aluminum nitride (AlN), Mg_Al–Si_Al, charge 0, atom: Mg with 4 N at 2.01 to 2.07 Å, part of the defect by r²SCAN ΔSCF (remark: such values missed their lab check, which had only other elements; the frozen core may make Mg's shifts 10 to 20% too large) -> Mg 2p binding energy minus that of magnesium substituting for aluminum in charge state -1 0.65 eV, initial-state contribution to the Mg 2p core-level shift relative to substitutional Mg on the Al site in charge state -1 0.63 eV, final-state component of the Mg 2p CLS (vs. Mg_Al with q = -1) 0.02 eV